First-principles data

Task: estimate the SevenNet-l3i5 (machine-learned potential) result for Ni2GeSi (Pmn21).
Answer: lowest ω<sub>opt</sub>(Γ) (< 0 if imaginary) 116.5 cm-1

Task: estimate the GFN1-xTB (tight binding) result for GeSi<sub>5</sub>C<sub>6</sub> (P31m) (fixed SnSi<sub>5</sub>C<sub>6</sub> cell).
Answer: calculated bandgap energy 2.83 eV